With PET-OMat-S (machine-learned potential), we obtain for WReLi$_4$S$_6$ (R-3) (1/1 superlattice) a θ$_D$ from elastic constants of 436.9 K.
Calculations on LuGdO$_3$ (P3m1) (1/1 superlattice) with MACE-MPA-0 (machine-learned potential) yield a θ$_D$ from elastic constants of 280.0 K.
With PET-OMAD-S (machine-learned potential), we obtain for Bi$_2$Cd$_2$SrBaH$_2$ (P4mm) (1/1 superlattice) a θ$_D$ from elastic constants of 186.6 K.
Calculations on Hf3Zr3Ru4Ir2 (Pmma) (2 + 2 superlattice) with DFT-PBEsol yield a θ$_D$ from elastic constants of 310.1 K.
Calculations on RuTaGe (Pnma) with PET-OMAD-S (machine-learned potential) yield a θ$_D$ from elastic constants of 346.4 K.
With MACE-MPA-0 (machine-learned potential), we obtain for KRbTiCl5 (Pmmm) (1 + 1 superlattice) a θ$_D$ from elastic constants of 157.6 K.
Calculations on NiTa$_2$ZrSi$_4$ (Pm) with SevenNet-0 (machine-learned potential) yield a θ$_D$ from elastic constants of 316.9 K.
Calculations on ordered Mg$_{0.5}$Zn$_{0.5}$S (P3m1) (3/3 superlattice) with hybrid DFT (HSE06) yield a θ$_D$ from elastic constants of 353.5 K.
With MACE-MPA-0 (machine-learned potential), we obtain for Al$_3$CuRh$_2$Pt$_2$ (Pmmm) (1/1 superlattice) a θ$_D$ from elastic constants of 336.9 K.
Calculations on Zn$_2$Sc$_3$Y$_3$N$_2$ (R-3m) (1/1 superlattice) with DFT-PBEsol yield a θ$_D$ from elastic constants of 463.6 K.
With MACE-MPA-0 (machine-learned potential), we obtain for PtNiPd$_2$Si$_2$ (P-4m2) (1/1 superlattice) a θ$_D$ from elastic constants of 284.9 K.
Calculations on PbPt$_4$Y$_2$Ge (P-3m1) (1/1 superlattice) with PET-OMat-S (machine-learned potential) yield a θ$_D$ from elastic constants of 191.2 K.